Computed values

Formula, Space group, Functional, Remark, Result
O2 Si1, #122, DFT (r2SCAN), -, magnetic moment per atom 0.00 μB per atom
"hexagonal MgB2(10-11) on B1 MgO(100), lattice match 2", -, r2SCAN+rVV10 with HSE06 band edges, this method failed a lab check: a barrier's change between two metals on one substrate, Φ_Bn 2.23 eV; Φ_Bp 4.46 eV